Computed values

boron-assisted abstraction MoF6* + B* → MoF5* + BF* on Mo(110) precovered with 23.2 B per nm², 1.12 nm² cell by r²SCAN+rVV10//rev-vdW-DF2 (remark: the same calculation in rev-vdW-DF2 missed its lab check on clean surfaces' barriers; only an estimate, as no saddle converged; it binds differently on the clean surface; the top lies below the separated reactants or products) => energy of the transition state less that on the clean surface, both relative to the gas 0.64 eV
the reaction N2H4* → 2 NH2* on Ru(0001) precovered with 1.3 (Cp) per nm², 1.59 nm² cell by RPBE//rev-vdW-DF2 (remark: the clean surface's cell may differ in width) => energy of the transition state less that on the clean surface, both relative to the gas 0.39 eV
(CH3)3CNH2(ads) → CH3C(CH2)(CH3)NH2(ads) + H(ads) on Rh(111) at a NH precoverage of 7.9 nm⁻², 1.01 nm² cell by optB88-vdW//rev-vdW-DF2 (remark: the same calculation in rev-vdW-DF2 missed its lab check on clean surfaces' barriers; the layer rearranges into a higher form than its reference, and a lower one may exist; it binds differently on the clean surface) => energy of the transition state less that on the clean surface, both relative to the gas 1.88 eV
the reaction Ir(CH2CHCH2)(CO)3* + H* → Ir(CO)3* + CH3CHCH2* on Ir(211) precovered with 5.5 H per nm², 1.82 nm² cell by r²SCAN+rVV10//rev-vdW-DF2 (remark: the same calculation in rev-vdW-DF2 missed its lab check on clean surfaces' barriers; only an estimate, as no saddle converged; the clean surface's value is doubtful) => energy of the transition state less that on the clean surface, both relative to the gas 1.25 eV
reaction Cu(dmap)2* → Cu(CH3N(CH3)CH2CH(CH2)O)(dmap)* + H* on Al-terminated θ-CuAl2(001) precovered with 21.9 Cu per nm², 1.83 nm² cell, dmap: 1-dimethylamino-2-propoxide by r²SCAN+rVV10//rev-vdW-DF2 (remark: the same calculation in rev-vdW-DF2 missed its lab check on clean surfaces' barriers; the layer has a lower arrangement that the search missed; the barrier may be far too high, as the path may not begin at the reactant's lowest pose; the surface itself rearranges; the layer rearranges into a lower form than its reference; the layer is metastable; it binds differently on the clean surface) => energy of the transition state less that on the clean surface, both relative to the gas 0.28 eV